{"compound": "Zn4Ge2SnSiN8", "space_group": "P1", "method": "HSE06", "remark": "doubtful: it includes the strain energy of another functional's geometry", "formation energy referenced to the Pc phases of Zn2GeSiN4 and Zn2GeSnN4 [meV per atom]": -1.653}